DFT results

According to OFR2, TaNbZn4Tl2 (space group P4/mmm) has a density of states within about 0.4 eV of the Fermi level of 0.300 states/eV per atom.
According to B1WC, CO2 (space group P42/mnm) (started as P42/mnm) has a theoretical band gap of 8.3 eV.